Q: What does vdW-DF give for calcium metaniobate [C2/m] (-1% (001) biaxial strain)?
A: The calculated bandgap energy is 3.6 eV.

Task: estimate the HSE06 result for HfSnS2Se2 [Pm].
Answer: calculated bandgap energy 0.4 eV

Task: estimate the AM05 result for Co2PtNiAlSi [I2_12_12_1] (-1.5% biaxial strain parallel to (100), zero out-of-plane strain).
Answer: calculated bandgap energy 0.0 eV

Q: What does HSE06 give for Hf3PtS3Se5 [P3m1] (+2% biaxial strain parallel to (0001), zero out-of-plane strain)?
A: The calculated bandgap energy is 1.0 eV.

Task: estimate the HSE06 result for MnRu2Sb [R-3m].
Answer: calculated bandgap energy 0.0 eV

Task: estimate the HSE12s result for ScHf3O2S2 [P3m1].
Answer: calculated bandgap energy 0.0 eV

Task: estimate the SCAN+rVV10 result for TaSe2H [R3m] (at the lattice parameters of TaS2H).
Answer: calculated bandgap energy 1.5 eV

Q: What does HSE12s give for ScZrV2Bi2 [I4mm] (at the lattice parameters of ScZrV2Sb2)?
A: The calculated bandgap energy is 0.0 eV.